Simulation summary

| Crystal | Symmetry | Method | Distance to the convex hull [meV atom⁻¹] | Cohesive energy (E<sub>coh</sub>) [eV atom⁻¹] | Mass density [g cm⁻³] |
|---|---|---|---|---|---|
| Ca<sub>2</sub>CdP<sub>2</sub> | Cmc2<sub>1</sub> | r²SCAN | 0.0 | 3.49 | 3.56 |